We ran DFT-r2SCAN on a neutral vacant Au site (site 1 of 4) in Au₃Ag (space group R3̄m, #166) (Au-rich environment, 32 atoms per supercell) and found that its ΔE_f is 0.39 eV.
When neutral antisite Al on the Ga sublattice in InGaAlSb₃ (space group P3m1, #156) (24-site supercell, all Δμ = 0 relative to the elemental phases) is calculated with r2SCAN+rVV10 (remark: doubtful: it includes the strain energy of another functional's geometry), the ΔE_f is -0.09 eV.
We ran MACE-MPA-0+D3(BJ) (machine-learned potential) on a neutral vacant Cl site (site 4 of 4) in ordered Hf₀.₅Ti₀.₅Cl₄ (space group P2, #3) (30-site supercell, all Δμ = 0 relative to the elemental phases) and found that its ΔE_f is 2.71 eV.
We ran DFT (LDA) on a neutral vacant F site in fluorite strontium fluoride (F-rich environment, 24 atoms per supercell) and found that its ΔE_f is 7.03 eV.
We ran PET-OMat-S (machine-learned potential) on neutral antisite Sb on the Te sublattice (next to 3 Ga) in Ge₂SbGaTe₅ (space group P3m1, #156) (36-site supercell, all Δμ = 0 relative to the elemental phases) (remark: doubtful: it includes the strain energy of another functional's geometry) and found that its ΔE_f is 0.62 eV.
We ran PET-OMAD-S (machine-learned potential) on neutral antisite Si on the Ge sublattice in ordered Pt₂Ge₀.₅Si₀.₅ (space group Cmmm, #65) (24-site supercell, all Δμ = 0 relative to the elemental phases) and found that its ΔE_f is -1.07 eV.
When a neutral Zn vacancy (site 2 of 6) in Zn2SSe (space group P3m1) (36-atom cell, from the pure elements) is calculated with DFT (LDA) (remark: doubtful: it includes the strain energy of another functional's geometry), the ΔE_f is 4.14 eV.
When neutral antisite Mo on the Ta sublattice in TaWMoN₃ (space group R3, #146) (24-site supercell, all Δμ = 0 relative to the elemental phases) is calculated with DFT-r2SCAN, the ΔE_f is 1.77 eV.
When a neutral Si self-interstitial in 4H-silicon carbide (C-rich environment, 32 atoms per supercell) is calculated with DFT-PBE, the ΔE_f is 9.98 eV.
When a neutral vacant S site (site 2 of 2) in Pt₃Se₄S₂ (space group R3, #146) (36-site supercell, all Δμ = 0 relative to the elemental phases) is calculated with DFT-PBE (remark: doubtful: it includes the strain energy of another functional's geometry), the ΔE_f is 1.39 eV.
When a neutral H interstitial in HfZrSn2S8 (space group P3m1) (36-atom cell, from the pure elements) is calculated with PBE+D3(BJ), the ΔE_f is 0.60 eV.
When a neutral vacant Te site in ordered CdTe₀.₂₅Se₀.₇₅ (space group P4̄3m, #215) (32-site supercell, all Δμ = 0 relative to the elemental phases) is calculated with vdW-DF-cx (remark: doubtful: it includes the strain energy of another functional's geometry), the ΔE_f is 1.99 eV.